Calculated properties

- trigonal Pb1 S3 Sn2 [P-3m1], (11-20) surface, 8.2 Å film: DFT (PBEsol) VBM depth below vacuum 4.5 eV
- trigonal Ge3 Ni1 Pt2 Ti3 [P3m1], (11-20) surface, 8.2 Å film: DFT (r2SCAN) VBM depth below vacuum 4.3 eV
- MgCd2Se3 [P-3m1], (10-10) surface, 6.8 Å film: DFT (PBEsol) VBM depth below vacuum 4.7 eV
- InGaO2 [R-3m], (11-20) surface, 4.5 Å film: DFT (PBEsol) VBM depth below vacuum 4.3 eV
- ZnHfN2 [R-3m], (11-20) surface, 5.0 Å film: DFT (PBEsol) VBM depth below vacuum 4.0 eV
- Pb4S3Se [P21/m], (010) surface, 10.5 Å film: BLYP VBM depth below vacuum 4.4 eV
- tetragonal At6 Rb2 Te1 [I4/m], (101) surface, 6.7 Å film: HSEsol VBM depth below vacuum 6.1 eV
- NaBGeO4 [I-4], (100) surface, 7.2 Å film: DFT (PBEsol) VBM depth below vacuum 5.1 eV
- rhombohedral In2 O6 Sn1 Sr1 [R-3], (11-20) surface, 8.3 Å film: r²SCAN+rVV10 VBM depth below vacuum 6.7 eV
- Ca2 I6 Mn1, point defect Ag_Mn in a sheet, 1 in 4: hybrid DFT (HSE06) (remark: doubtful: the cell's symmetry or starting geometry may have kept it from a lower structure) VBM depth below vacuum 6.7 eV
- cubic lithium oxide (Li₂O) [Fm-3m], (110) surface, 14.6 Å film: vdW-DF3-opt1 VBM depth below vacuum 5.2 eV
- monoclinic F3 In2 [C2/m], (110) surface, 8.2 Å film: MGGAC VBM depth below vacuum 5.5 eV
- Ga1 Ge1 Sb1 Se1, ultrathin sheet: HSE12s (remark: doubtful) VBM depth below vacuum 5.4 eV
- SrMoO4 [Cmcm], (100) surface, 3.8 Å film: DFT (PBEsol) VBM depth below vacuum 7.2 eV
- β-TaNO [P2₁/c], (110) surface, 3.5 Å film: DFT (LDA) VBM depth below vacuum 5.9 eV
- monoclinic O6 Pt2 Sn1 [C2/m], ultrathin sheet, 1 layer: mTASK VBM depth below vacuum 7.0 eV